Calculated properties

With HSE06, we obtain for B20 PtAl [P213] a mean atomic volume of 14.5 Å³ per atom.
With HSE06, we obtain for LaSeCl [Pnma] a mean atomic volume of 25.2 Å³ per atom.
With r2SCAN+SOC, we obtain for V2Mo [I4/mmm] a mean atomic volume of 14.0 Å³ per atom.
Calculations on MnCo3Al4 [#123] with MACE-MPA-0 (machine-learned potential) yield a mean atomic volume of 12.0 Å³ per atom.